First-principles data

α-cristobalite SiO2(101) with 4.9 Q³ silanols/nm², O atom (in C10H12HfLaO3; bonded to H, Hf and La) of the adsorbed product of the step Hf-O-H* + LaCp3 → Hf-O-La(C5H5)2* + CpH (earlier: HfCl4 binds at O-H and loses Cl as HCl, then H2O replaces the grafted group's Cl with OH, releasing HCl (three times)), coverage 0.61 per nm² / r2SCAN+rVV10 (remark: the product may have lower forms) / interatomic distance between bonded O and H atoms: 0.96 angstrom / interatomic distance between bonded O and Hf atoms: 2.04 angstrom / interatomic distance between bonded O and La atoms: 2.53 angstrom / height above the topmost non-hydrogen atom of the adsorbate-free surface: 2.8 angstrom